Simulation summary

RPBE predicts that S diffusion along the Σ5 (310)[001] symmetric tilt grain boundary in fcc Ir (remark: the same calculation in r2SCAN missed its lab check) has a total activation energy for diffusion along [001] of 1.23 eV, a total activation energy for diffusion along [1-30] of 1.20 eV, a change in diffusion activation energy from bulk to boundary (direction of lowest activation energy) of -1.42 eV and an effective boundary activation energy with segregation, Qgb + E_seg, minus the bulk activation energy (lowest-Q direction) of -3.22 eV.